DFT results

According to r2SCAN+rVV10 with HSE06 band edges, the 2D heterostructure GeH/PbI2 (remark: this method failed a lab check: barrier for holes) has a valence band offset E_v(PbI2) − E_v(GeH) of -1.669 eV.